DFT results

Within the study of doping limits (r2SCAN+rVV10, against HSE06's band edges), rhombohedral Hf2Pt2SnGe in R3m is found to have a p-type doping limit above the valence-band top of -0.76 eV and a n-type doping limit below the conduction-band bottom of -0.18 eV.